DFT results

SiGe (R-3m, #166); GFN1-xTB (tight binding); bulk modulus 77 GPa
TaWC (P3m1); PET-OMat-S (machine-learned potential); bulk modulus 269 GPa
SnPbSi6 (R3m); DFT-r2SCAN; bulk modulus 74 GPa
Al4PN3 (P-43m); DFT-PBE; bulk modulus 149 GPa
RuCoNiSi6 (Imm2); PET-OMat-S (machine-learned potential); bulk modulus 163 GPa
CdGeBr6 (R3, #146); PET-OMAD-S+D3(BJ) (machine-learned potential); bulk modulus 19 GPa
Bi2S (P-3m1, #164); PBE+D3(BJ); bulk modulus 49 GPa
GeScInTe4 (Cmme, #67); PET-MAD-S 1.6 (machine-learned potential); bulk modulus 41 GPa
Nb4O5S5 (P-1); SevenNet-0 (machine-learned potential); bulk modulus 36 GPa
ScGa2Al3N6 (P3m1); DFT-PBE; bulk modulus 174 GPa
LiCu3O2 (R-3m); DFT (LDA); bulk modulus 116 GPa
Cd3SeTe2 (Imm2, #44); Stillinger-Weber (force field); bulk modulus 46 GPa